Calculated properties

| Crystal | Symmetry | Method | Calculated electronic band gap E<sub>g</sub> with SOC included [eV] |
|---|---|---|---|
| BiTiS2 | R-3m | DFT-r2SCAN | 0.00 |
| Ba<sub>3</sub>CaO<sub>9</sub>Te<sub>2</sub> | P-3m1 | DFT-HSE06 | 0.00 |
| Ca3Pd7Au2 | R-3m | DFT-r2SCAN | 0.00 |
| HfN<sub>4</sub>Ti<sub>2</sub> | Cmcm | DFT-HSE06 | 0.00 |